Simulation summary

Crystal, Space group, Functional, Remark, Conduction-band effective mass [mₑ]
HfZr₂S₃Se₃, P3m1, LDA, -, 0.56
ordered Cs₂NaP₀.₅As₀.₅, P6̄m2, PBEsol, -, 0.16
ordered AuHgScTe₀.₅S₂.₅, P1, HISS, doubtful, 0.77
IrAsTe, Pca21, optB88-vdW, -, 0.77
SrMgNI, P6̄m2, r2SCAN, -, 0.23
ZnTlInSnP₄, I4̄, r2SCAN, -, 0.05
CsHI₂, I4/mcm, r2SCAN, -, 0.67
RaPtBr₆, R3̄m, SCAN, doubtful, 0.42